First-principles data

Q: What does GGA-PBEsol give for Ni$_2$Sn$_3$(10-11) surface (No. 167) (t$_{film}$ = 10.5 Å)?
A: The surface energy γ is 1.09 J m⁻².

Task: estimate the GGA-PBEsol result for Ga-site Ge (GeGa) (site 3 of 3) in ordered Ga$_{0.75}$Al$_{0.25}$As (No. 4) (1 out of 12).
Answer: substitutional energy 0.92 eV

Task: estimate the r²SCAN result for the (311) surface of L12 AuCu3 (Pm-3m) (4.5 Å film).
Answer: density of states N(E) averaged over approximately E$_F$ ± 0.2 eV 0.319 states/eV per atom

Q: What does r2SCAN+rVV10 give for Fe-site Ni (NiFe) in WFeCo$_2$ (No. 123) (1 out of 8)?
A: The density of states N(E) averaged over approximately E$_F$ ± 0.4 eV is 0.750 states/eV per atom.

Q: What does rVV10 give for ZnPbTi$_4$N$_2$ (No. 187)?
A: The density of states N(E) averaged over approximately E$_F$ ± 0.4 eV is 0.627 states/eV per atom.

Q: What does LDA give for YCu$_4$(001) surface (No. 139) (t$_{film}$ = 8.9 Å) (remark: doubtful: it includes the strain energy of another functional's geometry)?
A: The surface energy γ is 1.40 J m⁻².

Task: estimate the mBEEF result for RuIr$_2$Co$_2$ (No. 164).
Answer: density of states N(E) averaged over approximately E$_F$ ± 0.2 eV 0.849 states/eV per atom, spin polarization near the Fermi level -9.58 % and maximum site-projected spin moment 1.943 μ_B

Task: estimate the HSE06 result for Co substituting for Cr (14-fold site) in V4MoCr3 (Pmmm) (1 in 12).
Answer: density of states N(E) averaged over approximately E$_F$ ± 0.4 eV 0.587 states/eV per atom